Computed values

Compound, Case, Functional, Remark, Result
Ir(cyclo-CCHCHCHCH)(CO)2(ads) on Ir(111), -, rev-vdW-DF2, -, Bader charge on the adsorbate (net) -0.23 e; adsorption-induced work function change at a coverage of one adsorbate per 1.61 nm² -0.36 eV; largest harmonic frequency of the adsorbed species 3094 1/cm
CHNC adsorbed on Ni-terminated δ-Ni2Si(100) (axes b < a < c), -, rev-vdW-DF2, -, Bader charge on the adsorbate (net) -0.66 e; adsorption-induced work function change at a coverage of one adsorbate per 1.05 nm² 0.08 eV; largest harmonic frequency of the adsorbed species 2986 1/cm
EtSH adsorbed on amorphous SiO2 with 2.1 OSiMe3 and 2.1 OH per nm², associative (non-dissociative) adsorption at 0.69 nm⁻², r2SCAN+rVV10, "distant slab atoms move, so it may depend on the cell's size; one small patch, and a learned potential made the glass; the surface is metastable, as it has a lower form", "Bader charge on the adsorbate (net, positive for electron loss) 0.05 e; vacuum-level change caused by the adsorbate -0.11 eV"
ZrCp(NMe2)3 adsorbed on bare Ru(0001), associative (non-dissociative) adsorption at 0.99 nm⁻², r2SCAN+rVV10, -, "Bader charge on the adsorbate (net, positive for electron loss) -0.06 e; work function shift upon adsorption -2.01 eV"
"Cl2 on Si(100)(2×1) with a single OH and a single H on each dimer, the OH groups aligned on one side of the row", associative (non-dissociative) adsorption at 0.85 nm⁻², r2SCAN+rVV10, "at best metastable, as a reacted form is lower in r2SCAN+rVV10", "Bader charge on the adsorbate (net, positive for electron loss) -0.07 e; vacuum-level change caused by the adsorbate 0.19 eV"
"acetylacetone (enol) adsorbed on chlorinated rutile TiO2(110), with 2.6 terminal Cl and 2.6 bridging Cl per nm²", associative (non-dissociative) adsorption at 0.87 nm⁻², r2SCAN+rVV10, -, "Bader charge on the adsorbate (net, positive for electron loss) 0.12 e; vacuum-level change caused by the adsorbate -1.37 eV"
Zr(NEtMe)4 adsorbed on bare Cu(111), associative (non-dissociative) adsorption at 0.67 nm⁻², r2SCAN+rVV10, -, "Bader charge on the adsorbate (net, positive for electron loss) 0.11 e; work function shift upon adsorption -1.35 eV"
NH2 adsorbed on a bare RuAl(110) slab, associative (non-dissociative) adsorption at 1.00 nm⁻², r2SCAN+rVV10, -, "Bader charge on the adsorbate (net, positive for electron loss) -0.38 e; work function shift upon adsorption -0.40 eV; absolute net spin population of the adsorbate from Hirshfeld analysis 0.00 μB"